Calculated properties

PBEsol ΔSCF on r2SCAN+rVV10 geometries predicts that a surface Co atom (bonded to 9 Co, and to N of the adsorbate; 0.3 Å above the adsorbate-free surface's top heavy atom) beside intact adsorbed NEt3 on bare Co(0001) (coverage 1.19 per nm²) (remark: its lab check passed, but had no case like this; its calibration, in a metal, may not carry over; about the mean of a spin-split line) has a Co 2p3/2 binding energy (referenced to the Fermi level, calibrated to one measured line) of 778.15 eV. PBE0-D3(BJ) on r2SCAN+rVV10 geometries predicts that the reaction Si-Si + HCl → Si-Cl + H-Si of one molecule with one Si-Si bond in amorphous silicon nitride with excess silicon and 13 at.% incorporated H (SiN:H, simulated as Si52N56H16) (at one 2.43 Å bond picked for a low transition state, with the attacked Si bonded to 1 H, 2 N and 1 Si, and the leaving Si to 3 N and 1 Si at angles of 91°, 98° and 145° to the bond) (remark: the glass is a bond-switching model) has a computed electronic gap of the cell at k = 0 before the gas molecule enters of 3.99 eV, a computed reactant-state energy gap of the cell at the Gamma point (molecule alongside) of 3.97 eV, a computed Eg(Γ) at the transition state of 3.62 eV and a computed supercell band gap at Γ in the product state of 4.15 eV.